Computed values

Q: What does PBE+U give for Ba5Ta2V2O15 (space group P-3m1)?
A: The largest spin moment on one atom is 0.000 μB.

Task: estimate the PBE+U result for CdFeCoO4 (space group Imma).
Answer: largest spin moment on one atom 4.290 μB

Q: What does HSE06 hybrid DFT give for RbYCr2O6 (space group P4/mmm) (ferromagnetic order)?
A: The largest spin moment on one atom is 1.814 μB.

Task: estimate the DFT (PBE) result for barium chromate(V) (Ba3Cr2O8) (space group R-3m).
Answer: largest spin moment on one atom 0.890 μB